r²SCAN gives tetragonal Ge2MoV5 (No. 115) a L* of 82, a CIELAB a* of -1, a CIE b* of 2 and a C* of 2.